crystal	symmetry	case	functional	result
Si$_{3}$CGe$_{2}$	Imm2, orthorhombic	(100)-oriented surface, thickness t = 9.0 Å	DFT-PBEsol	mean nearest-neighbour (NN) spacing 2.046 Å; geometric slab thickness excluding atomic radii 8.115 Å; minimum interatomic distance 1.797 Å
GaSe	P-6m2	sheet, 3 layers	PBE+D3(BJ)	mean nearest-neighbour (NN) spacing 2.468 Å; z$_{max}$ − z$_{min}$ of the atomic positions 20.72 Å; average layer spacing d$_{avg}$ 7.945 Å
InGa$_{2}$Sb$_{2}$Bi	P3m1, trigonal	(11-20)-oriented surface, thickness t = 6.7 Å	DFT-PBEsol	mean nearest-neighbour (NN) spacing 2.697 Å; geometric slab thickness excluding atomic radii 5.208 Å; minimum interatomic distance 2.631 Å
WMo$_{2}$Si$_{6}$	C222, orthorhombic	(001)-oriented surface, thickness t = 19.7 Å	DFT-r2SCAN	mean nearest-neighbour (NN) spacing 2.521 Å; geometric slab thickness excluding atomic radii 17.64 Å; minimum interatomic distance 2.429 Å
TaSnS2Se2	Pm	sheet, 1 layer	PBE+D3(BJ)	mean nearest-neighbour (NN) spacing 2.533 Å; z$_{max}$ − z$_{min}$ of the atomic positions 3.147 Å; cell length a 3.596 Å; lattice constant b 6.611 Å
indium(I) iodide	Cmcm, orthorhombic	isolated sheet, 3-layer-thick film	rev-vdW-DF2	mean nearest-neighbour (NN) spacing 3.241 Å; z$_{max}$ − z$_{min}$ of the atomic positions 16.46 Å; average layer spacing d$_{avg}$ 6.365 Å
monoclinic HfO2	P21/c	(010) surface, 7.7 Å film	DFT-PBEsol	mean nearest-neighbour (NN) spacing 2.001 Å; geometric slab thickness excluding atomic radii 6.721 Å; minimum interatomic distance 1.906 Å
ordered Sc$_{0.75}$Al$_{0.25}$N	C2/m, monoclinic	(010)-oriented surface, thickness t = 4.6 Å	DFT-r2SCAN	mean nearest-neighbour (NN) spacing 2.017 Å; geometric slab thickness excluding atomic radii 3.101 Å; minimum interatomic distance 1.848 Å
TaNbC2	P-6m2	(11-20) surface, 4.5 Å film	DFT (LDA)	mean nearest-neighbour (NN) spacing 2.084 Å; geometric slab thickness excluding atomic radii 2.793 Å; minimum interatomic distance 2.035 Å
PdAg$_{3}$	Pnnm, orthorhombic	(100)-oriented surface, thickness t = 5.0 Å	DFT-PBE	mean nearest-neighbour (NN) spacing 2.815 Å; geometric slab thickness excluding atomic radii 3.881 Å; minimum interatomic distance 2.785 Å
SnCuO$_{2}$	P4mm, tetragonal	isolated sheet, 3-layer-thick film	PBE+D3(BJ)	mean nearest-neighbour (NN) spacing 2.021 Å; z$_{max}$ − z$_{min}$ of the atomic positions 10.22 Å; average layer spacing d$_{avg}$ 4.340 Å
MnP-type nickel monosilicide	-	(001)-oriented surface, thickness t = 8.4 Å	DFT-PBE	mean nearest-neighbour (NN) spacing 2.283 Å; geometric slab thickness excluding atomic radii 7.137 Å; minimum interatomic distance 2.259 Å